Calculated properties

An ordered monolayer of the silanetriol C8H20O3Si (O-H* + R-Si(OH)3 → O-Si(OH)2R* + H2O, R = octyl) on OH-terminated α-quartz SiO2(0001) with 9.7 geminal OH groups per nm² (molecular coverage 3.25 nm⁻², 2 per periodic cell) was studied in rev-vdW-DF2 (remark: this kind of calculation missed its lab check; such changes were mostly too negative; the silanes aren't cross-linked), where its change in work function on coating (the step in the vacuum level, with no band bending) equals -0.40 eV.
Within rev-vdW-DF2, an ordered monolayer of the thiol C4H10S (R-SH → RS* + ½ H2, R = butyl) on clean tungsten (110) surface (molecular coverage 4.72 nm⁻², 1 per periodic cell) (remark: this kind of calculation missed its lab check; such changes were mostly too negative) is found to have a change in work function on coating of -1.99 eV.
Within rev-vdW-DF2, an ordered monolayer of the thiol C12H10S (R-SH → RS* + ½ H2, R = biphenyl-4-yl) on clean gold (111) surface (molecular coverage 4.58 nm⁻², 2 per periodic cell) (remark: this kind of calculation missed its lab check; without the metal adatoms that real thiolates bind; such changes were mostly too negative; without the herringbone reconstruction) is found to have a change in work function on coating of -1.43 eV.
Within optB88-vdW on rev-vdW-DF2 geometries, an ordered monolayer of the carboxylic acid C3H6O2 (R-COOH → RCOO* + H*, R = ethyl, H* on a surface anion) on bare anatase TiO2(101) (2.58 molecules per nm², 1 per cell) (remark: this kind of calculation missed its lab check; such changes were mostly too negative) is found to have a change in work function on coating (the step in the vacuum level, with no band bending) of -1.55 eV.